{"formula": "CdSnZn2Te4", "sg": "I-4", "xc": "PET-OMat-S (machine-learned potential)", "ΔEf [eV per atom]": -0.34}
{"formula": "V4Co3Os", "sg": "Im-3m", "xc": "DFT-PBEsol", "ΔEf [eV per atom]": -0.13}
{"formula": "La4PtSeTeS", "sg": "Imma", "xc": "rMS-RPBEl", "remark": "doubtful: it includes the strain energy of another functional's geometry", "ΔEf [eV per atom]": -1.62}
{"formula": "BaPd2Sn2", "sg": "P4/nmm", "xc": "DFT-HSE06", "remark": "doubtful: it includes the strain energy of another functional's geometry", "ΔEf [eV per atom]": -0.83}
{"formula": "V5RhPt4", "sg": "P4/mmm", "xc": "PET-OMat-S (machine-learned potential)", "ΔEf [eV per atom]": -0.52}
{"formula": "CsAgBr2", "sg": "P4/nmm", "xc": "MS-B86bl", "ΔEf [eV per atom]": -1.07}
{"formula": "In5AlP2As4", "sg": "P3m1", "xc": "DFT-r2SCAN", "ΔEf [eV per atom]": -0.40}
{"formula": "Ta6RhPt5", "sg": "Immm", "xc": "optB86b-vdW", "remark": "doubtful: it includes the strain energy of another functional's geometry", "ΔEf [eV per atom]": -0.63}